DFT results

With r2SCAN + harmonic transition-state theory, we obtain for regular network O atom close to the interface of amorphous HfO2 on amorphous In2O3 (6.5 Å into the amorphous In2O3 from interface 2, total charge +1, reaction: O-H → H on another O, sought towards the channel's middle) (remark: one path at one site in one model; may include a change elsewhere in the stack; a doubtful saddle; no saddle lies above both ends; only H's modes are counted; no tunnelling; not checked against measurements) a hydrogen-to-deuterium isotope effect on the backward reaction rate at 125 °C of 0.9 and a hydrogen-to-deuterium isotope effect on the backward reaction rate at 400 °C of 0.9.
Calculations on Al2O3/Al0.25Ga0.75N(0001) interface with a nearby nitrogen vacancy (1.5 Å into the Al0.25Ga0.75N from interface 1, the Ga face, (0001), of Al0.25Ga0.75N against Al2O3, total charge +2, reaction: H in the N vacancy → the vacancy + H on a nearby anion) with r2SCAN + harmonic transition-state theory (remark: one path at one site in one model; the products have a lower arrangement; only H's modes are counted; no tunnelling; not checked against measurements) yield a hydrogen-to-deuterium isotope effect on the backward reaction rate at 125 °C of 5.4 and a hydrogen-to-deuterium isotope effect on the backward reaction rate at 400 °C of 2.8.
Calculations on a regular N atom near the interface of nitrided SiO2 on the polar faces of 4H-SiC (1.1 Å into the amorphous SiO2 from interface 1, the Si face, (0001), of 4H-SiC against nitrided SiO2, total charge +1, reaction: H in a bond of the channel → H on the interface's N) with r2SCAN + harmonic transition-state theory (remark: one path at one site in one model; the products have a lower arrangement; only H's modes are counted; no tunnelling; not checked against measurements) yield a hydrogen-to-deuterium isotope effect on the backward reaction rate at 125 °C of 4.6 and a hydrogen-to-deuterium isotope effect on the backward reaction rate at 400 °C of 2.5.
With r2SCAN + harmonic transition-state theory, we obtain for a near-interface V_O at the cation-terminated In0.5Ga0.5As(001)/Al2O3 interface (2.0 Å into the amorphous Al2O3 from interface 1, the upper cation-terminated (001) face of In0.5Ga0.5As against Al2O3, total charge +1, reaction: H in the O vacancy → the vacancy + H on a nearby anion) (remark: one path at one site in one model; the products have a lower arrangement; only H's modes are counted; no tunnelling; not checked against measurements) a hydrogen-to-deuterium isotope effect on the backward reaction rate at 125 °C of 3.5 and a hydrogen-to-deuterium isotope effect on the backward reaction rate at 400 °C of 2.2.